First-principles data

Within rev-vdW-DF2, GeSb$_{2}$Se$_{2}$Te$_{2}$ [R3m, no. 160] is found to have a ΔH$_{f}$ of -0.16 eV per atom.